DFT results

At the harmonic transition-state theory on r²SCAN+rVV10//rev-vdW-DF2 level, bond cleavage in CH₃CH* yielding CH₃* and CH* on a hexagonal MoSi₂(101̄1) surface terminated by Si atoms (remark: the same calculation in rev-vdW-DF2 missed its lab check on barriers) shows a log10 of the forward rate constant in s⁻¹ (200 °C) of -6.6, a log10 of the forward rate constant in s⁻¹ (300 °C) of -3.1, a log10 of the forward rate constant in s⁻¹ (400 °C) of -0.7 and a log10 of the backward rate constant in s⁻¹ (300 °C, per site at unit coverages) of -5.5.
According to harmonic transition-state theory on r²SCAN+rVV10//rev-vdW-DF2, the decomposition of surface-bound CH₃C(O)₂CHC(CH₃)O to surface-bound CH₃C(O)₂CHC(CH₂)O and hydrogen adatom on Rh(211) (remark: the same calculation in rev-vdW-DF2 missed its lab check on barriers; the slab's lower magnetic state isn't used) has a log10 of the forward rate constant in s⁻¹ (200 °C) of 10.7, a log10 of the forward rate constant in s⁻¹ (300 °C) of 11.0, a log10 of the forward rate constant in s⁻¹ (400 °C) of 11.2 and a log10 of the backward rate constant in s⁻¹ (300 °C, per site at unit coverages) of 5.6.
According to harmonic transition-state theory on optB88-vdW//rev-vdW-DF2, the reaction Ti(NH)Br* → TiBr* + NH* on N/Ti-terminated TiN(100) (remark: the same calculation in rev-vdW-DF2 missed its lab check on barriers; the saddle has no imaginary mode on a rigid slab) has a log10 of the forward rate constant in s⁻¹ (200 °C) of -14.5, a log10 of the forward rate constant in s⁻¹ (300 °C) of -9.8, a log10 of the forward rate constant in s⁻¹ (400 °C) of -6.5 and a log10 of the backward rate constant in s⁻¹ (300 °C, per site at unit coverages) of 10.6.
At the harmonic transition-state theory on optB88-vdW//rev-vdW-DF2 level, the dissociation of CCC* into C2* and C* on Si-terminated RhSi(011) (MnP structure, lattice parameters b < a < c) (remark: the same calculation in rev-vdW-DF2 missed its lab check on barriers) shows a log10 of the forward rate constant in s⁻¹ (200 °C) of -10.1, a log10 of the forward rate constant in s⁻¹ (300 °C) of -6.0, a log10 of the forward rate constant in s⁻¹ (400 °C) of -3.1 and a log10 of the backward rate constant in s⁻¹ (300 °C, per site at unit coverages) of 1.6.
At the harmonic transition-state theory on RPBE//rev-vdW-DF2 level, the reaction Ni(EtCp)2* → Ni(cyclo[C(CHCH3)CHCHCHCH])(EtCp)* + H* on Al/Ni-terminated NiAl(110) precovered with 12.2 Al per nm² (slab area 1.64 × 10⁻¹⁴ cm² per cell) (remark: may be too fast, as any rise to the separated fragments isn't counted) shows a log10 of the forward rate constant in s⁻¹ (200 °C) of 1.0, a log10 of the forward rate constant in s⁻¹ (300 °C) of 3.1, a log10 of the forward rate constant in s⁻¹ (400 °C) of 4.6 and a log10 of the reaction probability per collision from the gas (300 °C) of -16.4.
According to harmonic transition-state theory on r²SCAN+rVV10//rev-vdW-DF2, SiCl₃F* → SiCl₃* + F* on Ni/Si-terminated NiSi(111) (remark: the same calculation in rev-vdW-DF2 missed its lab check on barriers; the path may rise further; only an estimate, as no saddle converged) has a log10 of the forward rate constant in s⁻¹ (200 °C) of 0.7, a log10 of the forward rate constant in s⁻¹ (300 °C) of 2.7, a log10 of the forward rate constant in s⁻¹ (400 °C) of 4.1, a log10 of the backward rate constant in s⁻¹ (300 °C, per site at unit coverages) of -9.3 and a log10 of the reaction probability per collision from the gas (300 °C) of -10.1.
According to harmonic transition-state theory on r²SCAN+rVV10//rev-vdW-DF2, SiH₃SiH₂SiH₂* → SiH₂SiH₂* + SiH₃* on the Si-terminated TiSi(210) surface (b < c < a) (remark: the same calculation in rev-vdW-DF2 missed its lab check on barriers; an adsorbate has partly split) has a log10 of the forward rate constant in s⁻¹ (200 °C) of 6.4, a log10 of the forward rate constant in s⁻¹ (300 °C) of 7.5 and a log10 of the forward rate constant in s⁻¹ (400 °C) of 8.4.
According to harmonic transition-state theory on rev-vdW-DF2, the reaction CH3CHNCH3* → CH3CNCH3* + H* on Al/Ir-terminated IrAl(110) (remark: this method missed its lab check on barriers) has a log10 of the forward rate constant in s⁻¹ (200 °C) of 9.3, a log10 of the forward rate constant in s⁻¹ (300 °C) of 10.1, a log10 of the forward rate constant in s⁻¹ (400 °C) of 10.7, a log10 of the backward rate constant in s⁻¹ (300 °C, per site at unit coverages) of 2.4 and a log10 of the reaction probability per collision from the gas (300 °C) of 0.0.
At the harmonic transition-state theory on RPBE//rev-vdW-DF2 level, the reaction AlH2(N(CH3)3)* → AlH(N(CH3)3)* + H* on Al-terminated γ-TiAl(110) shows a log10 of the forward rate constant in s⁻¹ (200 °C) of 10.3, a log10 of the forward rate constant in s⁻¹ (300 °C) of 10.8, a log10 of the forward rate constant in s⁻¹ (400 °C) of 11.1 and a log10 of the backward rate constant in s⁻¹ (300 °C, per site at unit coverages) of 9.1.
According to harmonic transition-state theory on optB88-vdW//rev-vdW-DF2, BN_ads → B_ads + N_ads on the (110) surface of molybdenum (remark: the same calculation in rev-vdW-DF2 missed its lab check on barriers) has a log10 of the forward rate constant in s⁻¹ (200 °C) of -1.2, a log10 of the forward rate constant in s⁻¹ (300 °C) of 1.3, a log10 of the forward rate constant in s⁻¹ (400 °C) of 3.1 and a log10 of the backward rate constant in s⁻¹ (300 °C, per site at unit coverages) of 5.0.
According to harmonic transition-state theory on r²SCAN+rVV10//rev-vdW-DF2, the reaction CH3C(CH)OH* → CH3C(C)OH* + H* on Ru/Si-terminated CsCl-type RuSi(110) (remark: the same calculation in rev-vdW-DF2 missed its lab check on barriers) has a log10 of the forward rate constant in s⁻¹ (200 °C) of 11.1, a log10 of the forward rate constant in s⁻¹ (300 °C) of 11.5, a log10 of the forward rate constant in s⁻¹ (400 °C) of 11.7 and a log10 of the backward rate constant in s⁻¹ (300 °C, per site at unit coverages) of 9.6.
According to harmonic transition-state theory on rev-vdW-DF2, CH₃OH* -> CH₃O* + H* on PtSi(011) with Si termination, in the b < a < c setting (remark: this method missed its lab check on barriers) has a log10 of the forward rate constant in s⁻¹ (200 °C) of 11.1, a log10 of the forward rate constant in s⁻¹ (300 °C) of 11.4, a log10 of the forward rate constant in s⁻¹ (400 °C) of 11.6, a log10 of the backward rate constant in s⁻¹ (300 °C, per site at unit coverages) of -2.4 and a log10 of the reaction probability per collision from the gas (300 °C) of 0.0.
According to harmonic transition-state theory on rev-vdW-DF2, bond scission in SiH₃Cl* yielding SiH₂Cl* + H* on Si-terminated CoSi₂(111) after adsorption of an additional 16.1 Si atoms nm⁻² (slab area 1.12 × 10⁻¹⁴ cm² per cell) (remark: this method missed its lab check on clean surfaces' barriers; DFT didn't follow the whole path) has a log10 of the forward rate constant in s⁻¹ (200 °C) of 6.3, a log10 of the forward rate constant in s⁻¹ (300 °C) of 7.2, a log10 of the forward rate constant in s⁻¹ (400 °C) of 7.9, a log10 of the backward rate constant in s⁻¹ (300 °C, per site at unit coverages) of 0.8 and a log10 of the reaction probability per collision from the gas (300 °C) of -5.4.
According to harmonic transition-state theory on RPBE//rev-vdW-DF2, the decomposition of surface-bound CH₃CH(CH₃)OH to surface-bound CH₃CH(CH₂)OH and hydrogen adatom on Ru(0001) has a log10 of the forward rate constant in s⁻¹ (200 °C) of 4.4, a log10 of the forward rate constant in s⁻¹ (300 °C) of 5.7, a log10 of the forward rate constant in s⁻¹ (400 °C) of 6.7, a log10 of the backward rate constant in s⁻¹ (300 °C, per site at unit coverages) of 6.8 and a log10 of the reaction probability per collision from the gas (300 °C) of -11.0.
At the harmonic transition-state theory on optB88-vdW//rev-vdW-DF2 level, the reaction Al(CH3CH(CH2)CH3)2(iPr-amd)* → Al(CH3CH(CH2)CH3)(iPr-amd)* + CH3CH(CH2)CH3* on Al/Co-terminated CoAl(110) (iPr-amd: N,N'-diisopropylacetamidinate) (remark: the same calculation in rev-vdW-DF2 missed its lab check on barriers; further bonds break past the saddle) shows a log10 of the forward rate constant in s⁻¹ (200 °C) of 12.3, a log10 of the forward rate constant in s⁻¹ (300 °C) of 12.5, a log10 of the forward rate constant in s⁻¹ (400 °C) of 12.6, a log10 of the backward rate constant in s⁻¹ (300 °C, per site at unit coverages) of 1.2 and a log10 of the reaction probability per collision from the gas (300 °C) of 0.0.
At the harmonic transition-state theory on r²SCAN+rVV10//rev-vdW-DF2 level, loss of one H atom from adsorbed CH₃CH₂C to the surface, forming CH₃CHC* and H*, on Al-terminated CuAl₂(001) (θ phase) (remark: the same calculation in rev-vdW-DF2 missed its lab check on barriers; the surface itself rearranges) shows a log10 of the forward rate constant in s⁻¹ (200 °C) of 1.5, a log10 of the forward rate constant in s⁻¹ (300 °C) of 3.5, a log10 of the forward rate constant in s⁻¹ (400 °C) of 5.0 and a log10 of the backward rate constant in s⁻¹ (300 °C, per site at unit coverages) of 7.6.